DFT results

With DFT-PBEsol, we obtain for Ag1 Se1 in Fm-3m a theoretical density of 7.870 g cm⁻³, an average nearest-neighbor distance of 2.701 Å, a cell parameter a of 5.403 Å and a ⟨dNN⟩ (Se site, 3-fold coordination) of 2.701 Å.
With DFT-PBEsol, we obtain for cadmium diphosphide (CdP2) in I4_122 (+4.5% [110]/[001] shear strain) an effective mass of electrons of 0.30 mₑ.
With DFT-PBE, we obtain for Fe1 Ni1 in R-3m a magnetic moment of 1.61 μ_B/atom. In the lab, Fe0.5Ni0.5 (alloy, Fm-3m) shows a saturation moment per atom of 1.56 μB (single crystal, 300 K, disordered, volume magnetization).
With DFT-r2SCAN, we obtain for Hf2 La1 O8 Ta1 in I-4 (in the unit cell of LuHf2TaO8) an effective mass of electrons of 1.91 mₑ.
Calculations on Ge3Si13 in Cm (+1% uniaxial strain along [100]) with AM05 yield a hole eff. mass (directional harmonic avg.) of 0.175 mₑ.
With DFT-PBE, we obtain for S1 Se1 Te1 Zn3 in P3m1 a V/N of 24.3 Å^3/atom.
Calculations on rutile TiO2 in P42/mnm with r2SCAN+rVV10 (remark: doubtful: it includes the strain energy of another functional's geometry) yield an E − E(Pnma) of -117.9 meV atom⁻¹.
Calculations on ordered Sn2.5Ge0.5C2 in R3m (pressurized to 20 GPa) with rev-vdW-DF2 yield a density of states N(E) averaged over approximately EF ± 0.2 eV of 0.177 states/eV per atom.
Calculations on Ca1 O4 Rh2 in Fd-3m with HSE06@PBE yield a calculated bandgap energy of 2.87 eV.
With WC, we obtain for Fe4 Ni1 in Fmmm (remark: doubtful: it includes the strain energy of another functional's geometry) an E_form of 0.01 eV/atom.
With DFT-PBE, we obtain for Mn24 Sc4 Ti1 in I-43m a V/N of 12.2 Å^3/atom.
Calculations on ordered Cd0.5Zn0.5S in P3m1 (under biaxial strain of +2.4% in the (0001) plane) with DFT-PBE yield a strain energy of 7.987 meV atom⁻¹ and an average in-plane stress (σxx + σyy)/2 (tensile > 0) of 2.382 GPa.